Computed values

Crystal; Symmetry; Case; Functional; Result
BaBe2Sb2; I4/mmm; -; LDA; density of states within about 0.2 eV of the Fermi level 0.102 states/eV per atom
Pb2HgSnTe4; #99; -; BLYP+SOC; density of states within about 0.2 eV of the Fermi level 0.345 states/eV per atom
NbSb; #198; -; WC; density of states within about 0.2 eV of the Fermi level 0.802 states/eV per atom
BaIn2Ga2; #139; -; LDA; density of states within about 0.2 eV of the Fermi level 0.227 states/eV per atom
CaAg2Sn3; #191; -; GGA-PBEsol; "density of states within about 0.2 eV of the Fermi level 0.405 states/eV per atom; shear modulus (Hill average) 7.98 GPa; Young's modulus (Hill average) 22.88 GPa; elastic constant C11 61.64 GPa; elastic constant C12 53.99 GPa; elastic constant C13 43.41 GPa"
NiCu; I41/amd; on the lattice of AuCu; r²SCAN+rVV10; "density of states within about 0.2 eV of the Fermi level 1.039 states/eV per atom; mean Fermi velocity 2.619 10⁵ m/s; spin polarisation near the Fermi level -66.51 %; largest spin moment on one atom 0.765 μB"
SnCdS2; #156; keeping the SnHgS2 lattice; rSCAN; density of states within about 0.2 eV of the Fermi level 0.246 states/eV per atom
ScTiCo4; F-43m; -; r²SCAN; density of states within about 0.2 eV of the Fermi level 1.052 states/eV per atom
Au3In; #221; keeping the Pd3In lattice; LDA; "density of states within about 0.2 eV of the Fermi level 0.279 states/eV per atom; mean Fermi velocity 12.36 10⁵ m/s"
YAl2Ga2; #139; -; HSE; density of states within about 0.2 eV of the Fermi level 0.539 states/eV per atom
Sr2CaAl; #99; -; HSE; "density of states within about 0.2 eV of the Fermi level 0.759 states/eV per atom; mean Fermi velocity 4.073 10⁵ m/s; shear modulus (Hill average) 13.16 GPa; Young's modulus (Hill average) 32.22 GPa; elastic constant C11 36.13 GPa; elastic constant C12 10.24 GPa"
RuCu2Al2; #156; -; GGA-PBEsol; "density of states within about 0.2 eV of the Fermi level 0.453 states/eV per atom; shear modulus (Hill average) 47.64 GPa; Young's modulus (Hill average) 128.2 GPa; elastic constant C11 204.7 GPa; elastic constant C12 106.3 GPa; elastic constant C13 90.35 GPa"